Simulation summary

## TaNb₇As₃P₅ in C2, Nb_As[0] defect (next to 6 Nb), 32-atom supercell
optB88-vdW results
computed gap between filled and empty levels: 0.000 eV

## Sn₅Ge₄Si₇ in Pm, Al_Ge defect (site 2 of 4), 12.5% Al-doped
DFT-HSE06 results
computed gap between filled and empty levels: 0.000 eV

## SrS2 in C2/c, P substituting for S, 1 in 16
DFT-HSE06 results
computed gap between filled and empty levels: 1.057 eV
net spin moment of the cell: 1 μB
largest spin moment on one atom: 0.298 μB

## LiBeSb in Cmc2₁, Cd_Li defect, 1 of 8 replaced
DFT-HSE06 results
computed gap between filled and empty levels: 0.000 eV

## ZnMn₂SnO₆ in R3
HISS results
computed gap between filled and empty levels: 1.662 eV
largest spin moment on one atom: 4.279 μB

## Al₆C₃N₂ in R3̄m
r2SCAN+D3(BJ) results
computed gap between filled and empty levels: 0.035 eV

## Ge2As2Te5 in P-3m1, Zr substituting for Te (next to 3 As), 1 in 20
DFT (LDA) results
computed gap between filled and empty levels: 0.000 eV

## Ga₇AlN₅P₃ in Pm, V_N[0] defect (site 2 of 5), 32-atom supercell
DFT-HSE06 results
computed gap between filled and empty levels: 0.000 eV

## RbK₅P₂ in P3m1, Te_P defect (next to 8 K and 3 Rb), 1 of 6 replaced
DFT-PBEsol results
computed gap between filled and empty levels: 0.000 eV

## Sn3Ge5SeTe7 in P1, Al substituting for Ge (site 5 of 5), 1 in 10
revTPSS results
computed gap between filled and empty levels: 0.000 eV

## SiC2N4 in Pn-3m, Mo substituting for Si, 1 in 8
DFT-HSE06 results
computed gap between filled and empty levels: 2.268 eV
net spin moment of the cell: 2 μB
largest spin moment on one atom: 0.968 μB

## stannite Cu₂CdSnTe₄, Mn_Cd defect, 1 of 4 replaced
HSEsol results
computed gap between filled and empty levels: 0.687 eV
net spin moment of the cell: 5 μB
largest spin moment on one atom: 4.595 μB

## PbSnSeTe in Pmm2
LAK results
computed gap between filled and empty levels: 0.130 eV

## PdSnSe4 in C2/m, neutral Sn-on-Se antisite (next to 1 Pd and 2 Sn), 36-atom cell
HSE06+D3(BJ) results
computed gap between filled and empty levels: 0.000 eV

## kesterite Cu₂ZnGeTe₄, Cr_Ge defect, 1 of 4 replaced
DFT-HSE06 results
remark: doubtful: the moment doesn't fit the electron count, so bands are partly filled on this k-mesh
computed gap between filled and empty levels: 0.000 eV
net spin moment of the cell: 2.75 μB
largest spin moment on one atom: 3.506 μB

## Fe₂Ge₃ in P4̄c2, V_Fe[0] defect (site 2 of 3), 40-atom supercell
DFT-PBEsol results
computed gap between filled and empty levels: 0.000 eV

## HfSnSSe3 in P2/m, Ga substituting for Sn (next to 2 S and 4 Se), 1 in 4
r2SCAN+D3(BJ) results
computed gap between filled and empty levels: 0.000 eV

## scheelite zirconium germanate, Ni_Zr defect, 1 of 4 replaced
CAM-B3LYP results
computed gap between filled and empty levels: 4.809 eV

## Rb₂AgAuH₆ in I4/mmm, Pb_Au defect, 1 of 4 replaced
DFT-HSE06 results
computed gap between filled and empty levels: 0.000 eV

## Cu2HgSnS2Se2 in C2, neutral Hg vacancy, 32-atom cell
BEEF-vdW results
computed gap between filled and empty levels: 0.000 eV

## CuSiO3 in P21/m
DFT-HSE06 results
remark: not the ground state
computed gap between filled and empty levels: 3.850 eV
largest spin moment on one atom: 0.752 μB

## KCdCl₃ (potassium cadmium trichloride) in Imma, S_Cl defect (4-fold site), 1 of 18 replaced
DFT-PBEsol results
computed gap between filled and empty levels: 0.494 eV

## Sr2PbO4-type cadmium orthostannate, Cu_Sn defect, 1 of 4 replaced
PBEsol+U results
computed gap between filled and empty levels: 0.000 eV

## orthorhombic copper germanate, vanadium dopant on a germanium site, 1 of 8 replaced
rVV10 results
remark: not the ground state
computed gap between filled and empty levels: 0.000 eV